Computed values

- Se2S (P2_1, #4), under biaxial strain of -3.6% in the (001) plane: HSE06+D3 computed bandgap 2.43 eV
- NiAs-type BaO, under an applied pressure of 4 GPa: HSE06 V/N 19.4 Å3/atom
- AgAuIn4 (P-6m2, #187): HSE06 computed bandgap 0.00 eV
- Ti2Ru (P-3m1, #164): revTPSS computed bandgap 0.00 eV